{"compound": "MnPdNiAl", "space_group": "P4mm", "system": "(110) face, thickness t = 8.3 Å", "method": "PBE", "WF [eV]": 4.59}
{"compound": "KCl", "system": "(110)-cut slab, around 11 angstroms thick, outermost potassium swapped out for sodium", "method": "PBE0@PBE", "calculated band gap Eg [eV]": 5.98}
{"compound": "Pt2SSe3", "space_group": "P3m1", "system": "neutral S vacancy defect, 24-atom supercell", "method": "TPSS", "density of electronic states g(E) within roughly 0.4 eV on either side of the Fermi level [states/eV per atom]": 0.302}
{"compound": "NbWS2Se2", "space_group": "Cm", "system": "sheet, 1 layer", "method": "PBE+D3(BJ)", "WF [eV]": 5.61}
{"compound": "Na4Mg4SbP3", "space_group": "Cm", "method": "r2SCAN", "volume per atom [Å³ per atom]": 26.6}
{"compound": "NiO", "space_group": "R-3m", "system": "neutral H interstitial, 28-atom supercell", "method": "PW91", "remark": "doubtful: the moment doesn't fit the electron count, so bands are partly filled on this k-mesh", "net μ_spin per cell [Bohr magnetons]": 0.812, "highest spin magnetic moment among all atomic sites [Bohr magnetons]": 1.347}
{"compound": "In2TeSe", "space_group": "Cm", "system": "sheet, 2 layers", "method": "PBE+D3(BJ)", "mean NN distance [Å]": 2.726, "vertical height h between the lowest and highest atoms [Å]": 14.38, "average interlayer spacing [Å]": 8.570}
{"compound": "MnCoPd2", "space_group": "Pmmm", "system": "(110) surface, 6.7 Å film", "method": "PBE", "mean NN distance [Å]": 2.610, "slab thickness d between the centres of the outermost atoms [Å]": 4.641, "closest atom–atom distance [Å]": 2.567}
{"compound": "La4N3H3", "space_group": "P2/m", "system": "(100) face, thickness t = 18.0 Å", "method": "PBE", "ionisation energy [eV]": 3.47}
{"compound": "Mg2Cl3Br", "space_group": "P3m1", "system": "neutral Cl vacancy defect (site 3 of 3), 24-atom supercell", "method": "HSE06@PBE", "calculated width of the largest electronic gap close to EF [eV]": 2.652, "calculated occupied-unoccupied gap [eV]": 1.001, "net μ_spin per cell [Bohr magnetons]": 1, "highest spin magnetic moment among all atomic sites [Bohr magnetons]": 0.033}
{"compound": "BaCaMg8Y2", "space_group": "P3m1", "method": "PET-MAD-S 1.6 (machine-learned potential)", "enthalpy of formation [eV atom⁻¹]": -0.10}
{"compound": "ilmenite-type ZnGeO3", "space_group": "R-3", "system": "(11-20) face, thickness t = 7.5 Å", "method": "PBEsol", "electron affinity [eV]": 5.25}